Crystal  Symmetry  Method  Theoretical least direct gap [eV]
BiBrCdO$_2$  #38  hybrid DFT (HSE06)  3.39